Calculated properties

When lone cesium atom on a free-standing one-layer 1T-TiS₂ membrane with one missing S atom in the top face (TS for passing through the sheet) is calculated with r²SCAN+rVV10 (remark: the spin state depends on the k-mesh), the Hirshfeld spin moment of Cs is 0.01 Bohr magnetons and the total spin moment of the cell is 2 Bohr magnetons.